Calculations on tetragonal Au2 Mg1 S4 in I4<sub>1</sub>/a, no. 88 with optPBE-vdW yield a volume of 20 Å³ per atom. Calculations on rhombohedral Ba1 Cu1 Ir1 Ni1 in R3m, no. 160 with HSE06 yield an elastic constant C13 of 22.95 GPa, an elastic constant C33 of 127.3 GPa, an elastic constant C44 of 8.47 GPa and a Poisson's ratio (Hill average) of 0.336. With EV93, we obtain for cubic Cr2 Ti1 in Fd-3m, no. 227 a density of states within about 0.2 eV of the Fermi level of 0.521 states/eV per atom. Calculations on triclinic In2 O11 Si4 in P-1, no. 2 with GW (G0W0@r²SCAN) yield a calculated band gap of 4.9 eV.